Formula, System, Functional, Remark, Result
pristine TiN (100) facet, "surface Ti atom (bonded to 5 N, and to Cl of the adsorbate; level with the adsorbate-free surface's top heavy atom; one of 4 alike) beside intact adsorbed MoCl5, 0.86 nm⁻² coverage", r2SCAN on r2SCAN+rVV10 geometries, may be in another magnetic state; may include a change of magnetic state, "Bader charge on core-ionised Ti, counting the hole's positive charge 1.45 e; site-resolved Ti spin moment after core-hole creation 1.95 Bohr magnetons"
clean C54-TiSi2(001), "surface Ti atom (bonded to 8 Si, and to N of the adsorbate; 0.2 Å above the adsorbate-free surface's top heavy atom; one of 2 alike) beside intact adsorbed SiH2(NEt2)2, 0.64 nm⁻² coverage", r2SCAN on r2SCAN+rVV10 geometries, "the thin slab distorts; the surface is metastable, as it has a lower form; partly dissociated, with a bond stretched by over 18%", "ground-state partial charge on Ti from Bader analysis 1.39 e; Bader charge on core-ionised Ti, counting the hole's positive charge 0.99 e"